compound, case, method, remark, H − H(separated reactants) at 298 K [kJ mol⁻¹]
gas-phase complex formed between HfI4 and Si(NH2)(OSiH3)3 before they react to yield Hf(NHSi(OSiH3)3)I3 and HI, singlet; second reactant: a molecular model of an amino group on oxide; surface modeled: silicon oxynitride, PBE0-D3(BJ)//ωB97X-D3(BJ), not checked against measurements, -119.5
prereaction complex for the insertion GaF3(g) + SiF2(g) → Ga(SiF3)F2(g), singlet, PW6B95-D3(BJ)//ωB97X-D3(BJ), not checked against measurements, -99.2
intermediate complex in the ligand exchange RhCl(CO)2 + Al(CH3)3 → Rh(CH3)(CO)2 + Al(CH3)2Cl in the gas phase, "singlet, with both the old and the new bonds", ωB97M-V//ωB97X-D3(BJ), not checked against measurements, -170.1
product complex of the gas-phase reaction CoCp2 + Si(OH)4 → Co(OSi(OH)3)Cp + CpH, "doublet; second reactant: a molecular model of a silanol, in a model with no Si-H; surface modeled: silica", PBE0-D3(BJ)//ωB97X-D3(BJ), not checked against measurements, 27.1